Simulation summary

Rb2AuBi [Cmcm], temperature: 600, doping: 19 by r²SCAN's bands with HSE06's correction to the gap (without spin-orbit coupling) => calculated band gap of the bands used, negative for an overlap 1.49 eV
K3Cu3P2 [R-3m], temperature: 300, doping: 20 by r²SCAN's bands with HSE06's correction to the gap (without spin-orbit coupling) => calculated band gap of the bands used, negative for an overlap 2.08 eV
chalcopyrite AgInS2, temperature: 600, doping: 18 by r²SCAN's bands with HSE06's correction to the gap (without spin-orbit coupling) => calculated band gap of the bands used, negative for an overlap 1.51 eV
BeP2N4 [I-4], temperature: 300, doping: 19 by r²SCAN's bands with HSE06's correction to the gap (without spin-orbit coupling) => calculated band gap of the bands used, negative for an overlap 4.40 eV
KNa2Cu3P2 [R-3m], temperature: 300, doping: 20 by r²SCAN's bands with HSE06's correction to the gap (without spin-orbit coupling) => calculated band gap of the bands used, negative for an overlap 1.28 eV
K2RhInH6 [Fm-3m], temperature: 300, doping: 20 by r²SCAN's bands with HSE06's correction to the gap (without spin-orbit coupling) => calculated band gap of the bands used, negative for an overlap 0.92 eV